{"compound": "monoclinic HfO₂ with a fluorinated (001) face carrying bridging fluorine at an areal density of 7.6 nm⁻²", "system": "O atom (bonded to 2 H, and to Hf of the surface; donating an H bond to O) of intact adsorbed H2O, coverage 0.95 × 10¹⁴ cm⁻²", "method": "HSE06 ΔSCF on r2SCAN+rVV10 geometries", "remark": "its lab check passed, but had no case like this; one of several forms of this termination; the surface is metastable, as it has a lower form", "BE(O 1s) relative to E_vac of the surface prior to adsorption (single-line experimental calibration) [eV]": 540.09, "O 1s core-level shift with respect to the substrate line [eV]": 3.61}
{"compound": "α-cristobalite SiO₂(101) surface with 4.9 single silanol groups per nm²", "system": "O atom (in C2H7O3Si; bonded to O and Si) of the adsorbed product of the step O-SiHMe2* + O3 → O-SiMe2(OOOH)* (earlier: SiH2Me2 binds at O-H and loses H as H2), coverage 0.61 × 10¹⁴ cm⁻²", "method": "HSE06 ΔSCF on r2SCAN+rVV10 geometries", "remark": "its lab check passed, but had no case like this; the product may have lower forms", "BE(O 1s) relative to E_vac of the surface prior to adsorption (single-line experimental calibration) [eV]": 538.56, "O 1s core-level shift with respect to the substrate line [eV]": 0.61}